Calculated properties

MgO4Zn3 (space group Cm) by r2SCAN -> shortest center-to-vertex distance in the Zn coordination polyhedron 1.970 Å, maximum first-shell bond length around zinc 1.994 Å